Calculated properties

With rev-vdW-DF2, we obtain for the reaction CH3CH2OH* → CH3CHOH* + H* on Co(0001) a C–H distance in the transition state, breaking bond of 1.55 angstrom, a magnitude of the TS imaginary frequency with the slab atoms held fixed of 887 cm⁻¹, a Q$_{ads}$^TS (Bader, net) of -0.18 e and a ZPVE correction to the forward barrier height of -0.17 eV. Calculations on *CH$_3$CHCH$_2$ → *CH$_3$CCH$_2$ + *H on the Al/Rh-terminated RhAl(110) facet with rev-vdW-DF2 yield a C–H distance in the transition state, breaking bond of 1.70 angstrom, a magnitude of the TS imaginary frequency with the slab atoms held fixed of 722 cm⁻¹, a Q$_{ads}$^TS (Bader, net) of -0.40 e and a ZPVE correction to the forward barrier height of -0.17 eV. With rev-vdW-DF2, we obtain for cyclo[C(CCH$_2$)CCHCHCH]_ads → cyclo[C(CCH)CCHCHCH]_ads + H_ads at the Al/Ni-terminated NiAl(110) surface a C–H distance in the transition state, breaking bond of 1.66 angstrom, a magnitude of the TS imaginary frequency with the slab atoms held fixed of 774 cm⁻¹, a Q$_{ads}$^TS (Bader, net) of -2.26 e and a ZPVE correction to the forward barrier height of -0.15 eV. Calculations on the reaction Ti(N(CH3)2)* → Ti(CH3NCH2)* + H* on Si/Ti-terminated C54-TiSi2(131) (axes a < b < c) with rev-vdW-DF2 (remark: the barrier may be too low, as DFT didn't follow the whole path) yield a C–H distance in the transition state, breaking bond of 1.53 angstrom, a magnitude of the TS imaginary frequency with the slab atoms held fixed of 1084 cm⁻¹, a Q$_{ads}$^TS (Bader, net) of 0.28 e and a ZPVE correction to the forward barrier height of -0.14 eV. With rev-vdW-DF2, we obtain for the reaction Co(Me-amd)2* → Co(CH3NC(CH3)NCH2)(Me-amd)* + H* on Al/Co-terminated CoAl(110) (Me-amd: N,N'-dimethylacetamidinate) a C–H distance in the transition state, breaking bond of 1.48 angstrom, a magnitude of the TS imaginary frequency with the slab atoms held fixed of 830 cm⁻¹, a Q$_{ads}$^TS (Bader, net) of -1.17 e and a ZPVE correction to the forward barrier height of -0.16 eV. Calculations on the reaction cyclo[C(CH2CH3)CH2CH2CH2CH]* → cyclo[C(CH2CH3)CH2CH2CHCH]* + H* on Ni/Si-terminated NiSi(010) (axes b < a < c) with rev-vdW-DF2 yield a C–H distance in the transition state, breaking bond of 1.93 angstrom, a magnitude of the TS imaginary frequency with the slab atoms held fixed of 339 cm⁻¹, a Q$_{ads}$^TS (Bader, net) of -1.35 e and a ZPVE correction to the forward barrier height of -0.20 eV. Calculations on the surface reaction CCCHCHCHO_ads → CCCHCCHO_ads + H_ads on single-crystal Cu(111) with rev-vdW-DF2 yield a C–H distance in the transition state, breaking bond of 1.65 angstrom, a magnitude of the TS imaginary frequency with the slab atoms held fixed of 817 cm⁻¹, a Q$_{ads}$^TS (Bader, net) of -1.06 e and a ZPVE correction to the forward barrier height of -0.21 eV. With rev-vdW-DF2, we obtain for the reaction Cu(hfac)(vtms)* → Cu(CF3C(O)CC(CF3)O)(vtms)* + H* on Al-terminated θ-CuAl2(001) precovered with 5.5 CH3 per nm² (1.83 nm² cell, hfac: hexafluoroacetylacetonate, vtms: vinyltrimethylsilane, SiC5H12) (remark: the surface itself rearranges; the layer rearranges into a higher form than its reference, and a lower one may exist) a C–H distance in the transition state, breaking bond of 1.52 angstrom, a magnitude of the TS imaginary frequency with the slab atoms held fixed of 829 cm⁻¹, a Q$_{ads}$^TS (Bader, net) of -3.50 e and a ZPVE correction to the forward barrier height of -0.22 eV. Calculations on the reaction CH3CH2CH2* → CH3CHCH2* + H* on Si-terminated TaSi2(10-12) with rev-vdW-DF2 yield a C–H distance in the transition state, breaking bond of 1.68 angstrom, a magnitude of the TS imaginary frequency with the slab atoms held fixed of 942 cm⁻¹, a Q$_{ads}$^TS (Bader, net) of -1.03 e and a ZPVE correction to the forward barrier height of -0.16 eV. With rev-vdW-DF2, we obtain for the step from cyclo[CCCH$_2$CH$_2$CCHCHCH$_2$]* and O* (initial state) to cyclo[CCCH$_2$CHCCHCHCH$_2$]* and OH* (final state) on the Rh(211) facet a C–H distance in the transition state, breaking bond of 1.48 angstrom, a d$_{TS}$(H-O), forming bond of 1.22 angstrom, a magnitude of the TS imaginary frequency with the slab atoms held fixed of 1602 cm⁻¹, a Q$_{ads}$^TS (Bader, net) of -1.12 e and a ZPVE correction to the forward barrier height of -0.16 eV. Calculations on bond scission in CHOH* yielding COH* + H* on hexagonal MoSi$_2$(10-11) terminated by Si atoms with rev-vdW-DF2 (remark: the barrier may be too low, as DFT didn't follow the whole path) yield a C–H distance in the transition state, breaking bond of 1.71 angstrom, a magnitude of the TS imaginary frequency with the slab atoms held fixed of 522 cm⁻¹, a Q$_{ads}$^TS (Bader, net) of -0.93 e and a ZPVE correction to the forward barrier height of -0.16 eV. Calculations on the elementary step CH$_3$NCH$_2$* + * → CH$_3$NCH* + H* on Al$_3$Ta(110) with Al termination with rev-vdW-DF2 yield a C–H distance in the transition state, breaking bond of 1.45 angstrom, a magnitude of the TS imaginary frequency with the slab atoms held fixed of 354 cm⁻¹, a Q$_{ads}$^TS (Bader, net) of -1.45 e and a ZPVE correction to the forward barrier height of -0.17 eV. Calculations on the surface reaction CH$_3$C(O)C(CH)CH$_2$_ads → CH$_2$C(CH)C(CH$_2$)O_ads + H_ads on single-crystal Ru(10-11) with rev-vdW-DF2 yield a C–H distance in the transition state, breaking bond of 1.50 angstrom, a magnitude of the TS imaginary frequency with the slab atoms held fixed of 867 cm⁻¹, a Q$_{ads}$^TS (Bader, net) of -1.12 e and a ZPVE correction to the forward barrier height of -0.15 eV. Calculations on CH$_3$CH$_2$CH$_2$* → CH$_3$CH$_2$CH* + H* on the N-terminated ε-TaN(10-11) surface with rev-vdW-DF2 yield a C–H distance in the transition state, breaking bond of 1.53 angstrom, a magnitude of the TS imaginary frequency with the slab atoms held fixed of 1004 cm⁻¹, a Q$_{ads}$^TS (Bader, net) of -0.79 e and a ZPVE correction to the forward barrier height of -0.17 eV. With rev-vdW-DF2, we obtain for HCOOH* → COOH* + H* on ethylbenzene-precovered Mo(110) (1.7 molecules/nm²) (1.75 nm² cell, PhEt: ethylbenzene) (remark: the barrier may be too high, as the path starts above the reactants' lowest state; the search may have missed a lower arrangement of the layer) a C–H distance in the transition state, breaking bond of 1.43 angstrom, a magnitude of the TS imaginary frequency with the slab atoms held fixed of 549 cm⁻¹, a Q$_{ads}$^TS (Bader, net) of -0.98 e and a ZPVE correction to the forward barrier height of -0.12 eV. Calculations on the elementary step cyclo[CCCH$_2$CH$_2$CCCH$_2$CH$_2$]* → cyclo[CCCH$_2$CH$_2$CCCH$_2$CH]* + H* on the Ir(211) surface with rev-vdW-DF2 yield a C–H distance in the transition state, breaking bond of 1.55 angstrom, a magnitude of the TS imaginary frequency with the slab atoms held fixed of 778 cm⁻¹, a Q$_{ads}$^TS (Bader, net) of -0.57 e and a ZPVE correction to the forward barrier height of -0.14 eV. With rev-vdW-DF2, we obtain for the elementary step CH$_2$CHNCH$_2$* + * → CH$_2$CNCH$_2$* + H* on NiSi$_2$(111) with Si termination a C–H distance in the transition state, breaking bond of 1.77 angstrom, a magnitude of the TS imaginary frequency with the slab atoms held fixed of 679 cm⁻¹, a Q$_{ads}$^TS (Bader, net) of -1.25 e and a ZPVE correction to the forward barrier height of -0.18 eV. Calculations on the elementary step HCN* + * → CN* + H* on RuAl(100) with Al termination with rev-vdW-DF2 (remark: the saddle has no imaginary mode on a rigid slab) yield a C–H distance in the transition state, breaking bond of 2.52 angstrom, a Q$_{ads}$^TS (Bader, net) of -2.46 e and a ZPVE correction to the forward barrier height of -0.16 eV. Calculations on the reaction HCHO* → HCO* + H* on Si-terminated NbSi2(10-12) with rev-vdW-DF2 (remark: the surface itself rearranges) yield a C–H distance in the transition state, breaking bond of 1.67 angstrom, a magnitude of the TS imaginary frequency with the slab atoms held fixed of 944 cm⁻¹, a Q$_{ads}$^TS (Bader, net) of -1.43 e and a ZPVE correction to the forward barrier height of -0.17 eV. With rev-vdW-DF2, we obtain for CH$_2$NH_ad → CHNH_ad + H_ad on the (010) facet of ScSi terminated by both Sc and Si (axis lengths c < a < b) a C–H distance in the transition state, breaking bond of 1.80 angstrom, a magnitude of the TS imaginary frequency with the slab atoms held fixed of 712 cm⁻¹, a Q$_{ads}$^TS (Bader, net) of -1.22 e and a ZPVE correction to the forward barrier height of -0.14 eV. Calculations on the reaction (Cp)* → cyclo[CCHCHCHCH]* + H* on Si-terminated CoSi2(111) precovered with 16.1 Si per nm² (1.12 nm² cell) with rev-vdW-DF2 (remark: the barrier may be too high, as the path starts above the reactants' lowest state) yield a C–H distance in the transition state, breaking bond of 1.42 angstrom, a magnitude of the TS imaginary frequency with the slab atoms held fixed of 956 cm⁻¹, a Q$_{ads}$^TS (Bader, net) of -1.11 e and a ZPVE correction to the forward barrier height of -0.20 eV. Calculations on *CH$_3$CHCH → *CH$_3$CCH + *H on the Co/Si-terminated CoSi(100) facet with rev-vdW-DF2 (remark: a much lower path may exist) yield a C–H distance in the transition state, breaking bond of 1.61 angstrom, a magnitude of the TS imaginary frequency with the slab atoms held fixed of 648 cm⁻¹, a Q$_{ads}$^TS (Bader, net) of -1.05 e and a ZPVE correction to the forward barrier height of -0.18 eV. With rev-vdW-DF2, we obtain for the elementary step CH$_3$CCCCH$_2$* → CH$_2$CCCCH$_2$* + H* on the Ru/Si-terminated (110) surface of RuSi in the CsCl structure type a C–H distance in the transition state, breaking bond of 1.68 angstrom, a magnitude of the TS imaginary frequency with the slab atoms held fixed of 704 cm⁻¹, a Q$_{ads}$^TS (Bader, net) of -1.71 e and a ZPVE correction to the forward barrier height of -0.14 eV. Calculations on *HCO → *CO + *H on the N/Ti-terminated TiN(100) facet with rev-vdW-DF2 yield a C–H distance in the transition state, breaking bond of 1.67 angstrom, a magnitude of the TS imaginary frequency with the slab atoms held fixed of 419 cm⁻¹, a Q$_{ads}$^TS (Bader, net) of -0.61 e and a ZPVE correction to the forward barrier height of -0.19 eV. With rev-vdW-DF2, we obtain for *CH$_3$CH$_2$CH$_2$CH$_2$ → *CH$_3$CH$_2$CH$_2$CH + *H on the Al/Sc-terminated Al$_3$Sc(111) facet a C–H distance in the transition state, breaking bond of 1.62 angstrom, a magnitude of the TS imaginary frequency with the slab atoms held fixed of 1116 cm⁻¹, a Q$_{ads}$^TS (Bader, net) of -1.43 e and a ZPVE correction to the forward barrier height of -0.17 eV. Calculations on CH$_3$CH* dissociation to CH$_2$CH* + H* over Si-terminated TiSi(210) (lattice constants b < c < a) with rev-vdW-DF2 yield a C–H distance in the transition state, breaking bond of 1.76 angstrom, a magnitude of the TS imaginary frequency with the slab atoms held fixed of 813 cm⁻¹, a Q$_{ads}$^TS (Bader, net) of -1.44 e and a ZPVE correction to the forward barrier height of -0.15 eV. Calculations on the reaction tmm* → CH2C(CH)CH2* + H* on Si-terminated tetragonal WSi2(112) (tmm: trimethylenemethane) with rev-vdW-DF2 yield a C–H distance in the transition state, breaking bond of 1.60 angstrom, a magnitude of the TS imaginary frequency with the slab atoms held fixed of 772 cm⁻¹, a Q$_{ads}$^TS (Bader, net) of -1.60 e and a ZPVE correction to the forward barrier height of -0.16 eV.